Simulation summary

the gas-phase protolysis Zn(C2H5)2 + (CH3)3CNH2 → Zn((CH3)3CNH)(C2H5) + C2H6; transition-state theory with Eckart tunneling on ωB97M-V//ωB97X-D3(BJ) (remark: this method missed its lab check on rates); base-10 logarithm of the high-pressure-limit probability of reaction per collision at 100 °C: -17.9; base-10 logarithm of the high-pressure-limit probability of reaction per collision at 200 °C: -15.6; base-10 logarithm of the high-pressure-limit probability of reaction per collision at 300 °C: -14.0; base-10 logarithm of the high-pressure-limit probability of reaction per collision at 400 °C: -12.8
isolated Nb adatom on hydroxylated α-Al₂O₃(0001) with 15.3 bridging OH per nm², not reacted with the substrate; HSE06+D3(BJ)//r2SCAN+rVV10 (remark: the same calculation in r2SCAN+rVV10 missed its lab check; rests on an intact structure that is metastable against reacting with the surface); binding energy relative to the free atom (positive = bound): 1.56 eV
hexagonal Co (space group P6₃/mmc, no. 194), triangular 10-atom Co island on the (0001) surface, unreconstructed, monolayer-high, unfaulted stacking, 6×6 supercell, A-type step edges (square microfacets); DFT (PBEsol); E_vac − EF: 4.56 eV
NH₃* → NH₂* + H* on acac-precovered Mo(110) (2.3 acac/nm²), 1.75 nm² cell, acac: acetylacetonate; RPBE//rev-vdW-DF2 (remark: the layer rearranges into a lower form than its reference; the layer has a lower arrangement that the search missed); activation energy of the reverse reaction from the separately adsorbed products: 1.38 eV
ZnO, S_O–V_Zn pair, charge -1, spin 1/2, about Cs symmetry, nucleus: O with 3 Zn at 1.90 Å, 2.99 Å from the atom with the most spin; r2SCAN on HSE06 geometries (remark: this charge is never the stable one); ¹⁷O quadrupolar coupling constant CQ: 2.61 MHz; spin density integrated over the atom's Voronoi cell: 0.111 electrons
Si(100)-(2×1), with one Cl on each dimer atom, etch step (*Si)2(*SiCl)CCl + HCl(g) → (*Si)2CHCl + *SiCl2 (HCl breaking the C-Si dimer bond; C in place of the reacting Si atom), 1.18 nm² cell; HSE06-D3(BJ)//r2SCAN+rVV10 (remark: r2SCAN+rVV10 missed its lab check on barriers; a lower path may exist); activation energy Ea with respect to the adsorbed reactant state: 1.87 eV; E(TS) − E(separated reactants): 1.70 eV; reverse barrier: 3.14 eV; overall forward barrier (maximum energy rise between any two states in reaction order): 1.87 eV
hexagonal ZrB₂ (space group P6/mmm, no. 191), vacancy-mediated migration of Ag, substitutional on the Zr site, paired with V_Zr; optB86b-vdW on r2SCAN geometries (remark: not checked against measurements; may not be converged with the cell's size); Eb(solute–vacancy), with Eb > 0 for attraction: 0.05 eV
(111) face of bare silver, ordered monolayer of the sulfonic acid C10H5F17O3S (R-SO3H → RSO3* + ½ H2, R = 1H,1H,2H,2H-perfluorodecyl), coverage 3.47 molecules nm⁻², 1 per surface cell; rev-vdW-DF2 (remark: this kind of calculation missed its lab check; such changes were mostly too negative); coating-induced work function change: 0.95 eV
Ge4SeS3 (space group P-1), Pt on Ge's site, an ordered alloy, on the 2i site with 2 S + 1 Se neighbours at a mean 2.48 Å; HSE06 hybrid DFT; distance between Pt and its nearest neighbor S in the +1 charge state: 2.37 Å; platinum displacement from the lattice site in the +1 charge state: 0.85 Å; distance between Pt and its nearest neighbor S in the 0 charge state: 2.31 Å; platinum displacement from the lattice site in the 0 charge state: 1.49 Å; distance between Pt and its nearest neighbor S in the -2 charge state: 2.33 Å; platinum displacement from the lattice site in the -2 charge state: 1.00 Å
reaction of IrF₅I with HI to form IrF₄I₂ and HF in the gas phase; r2SCAN-D4//ωB97X-D3(BJ) (remark: the same calculation in ωB97M-V missed its lab check on activation energies; strong spin-orbit coupling is left out); transition-state enthalpy at 298 K relative to the separated reactants, quartet path, step 1 of 2: 29.1 kJ mol⁻¹
single F atom inserted into amorphous W₄N, in one cell, at the highest saddle of the easiest endless path, with nearby atoms W 2.03, W 2.11, W 2.12, W 2.58 Å away; r2SCAN meta-GGA (remark: a learned potential made the glass); lowest (imaginary) vibrational frequency of F in the frozen host, of three modes: 40 1/cm; second-highest of the three vibrational frequencies of F in the frozen host: 367 1/cm; F vibrational frequency (frozen host, highest of three modes): 561 1/cm
a shorted capacitor of polar (Pca21) Hf0.5Zr0.5O2 (001) between Ta-ended TaN(111) electrodes, 8 cation planes thick, ordered alloy, rock-salt TaN strained to fit the film, abrupt single-domain model, polarization counted from cubic fluorite, with 1/2 O added for each outermost cation at its top interface, polarized away from the top interface; RPBE on r2SCAN+rVV10 geometries (remark: not checked against measurements; an electrode reconstructed; an electrode reconstructed in the reference capacitor; includes any change in the interface's reconstruction); ΔE vs. stoichiometric interface (ref. O₂, 0 K, no correction): -4.53 eV per O added